First-principles data

wurtzite AlN with 16.7% Ca and 16.7% Ti on the cation sublattice, (0001) film, +2% epitaxial strain, one Al$_{32}$Ca$_{8}$Ti$_{8}$N$_{48}$ SQS supercell
functional: DFT-r2SCAN
remark: the same calculation in r2SCAN+rVV10 missed its lab check
optical permittivity perpendicular to c: 5.19
optical permittivity along c: 5.38

bare copper(111), reaction [C4H9O3P]H* + Hf(OtBu)4 → [C4H9O3P]Hf(OtBu)3* + tBuOH (Hf(OtBu)4 = tetrakis(tert-butoxo)hafnium) at a full inhibitor layer of butylphosphonic acid (bound by BuPO3H2 → PC4H10O3* + ½ H2; 5.4 per nm²), less one molecule per cell,, simulation cell cross-section 1.48 nm²
functional: rev-vdW-DF2//r2SCAN+rVV10
remark: not checked against measurements; a chelated product may be lower; a product has no bond to the surface, and might desorb; the reference layer relaxed to a lower form; the separated products may be too high
reaction energy (from the separated reactants to the separated products): 1.41 eV